Crystal & Space group & Case & Theory & Result \\
\hline
KYS$_2$ & R-3m, no. 166 & As$_\text{S}$ center, dopant: As, 12.5% & r2SCAN meta-GGA & lattice parameter along the a axis 4.049 Å; length of lattice vector c 22.33 Å; average nearest-neighbor distance at the 3-coordinate dopant site 2.900 Å; relative change in volume per atom 2.078 % \\
SnF4 & I4/mmm & Al substituting for Sn, 1 in 5 & r²SCAN+D3(BJ) & net μ$_{spin}$ per cell 1 μ_B; maximum local spin moment 0.258 μ_B \\
stannic selenide & - & 2D sheet & DFT-LDA & electron affinity χ 5.5 eV \\
AgCu$_3$O$_2$ & R-3m, no. 166 & (0001)-oriented surface, 6.1 Å slab & PBEsol+U+D3 & γ$_{surf}$ 0.9 J/m² \\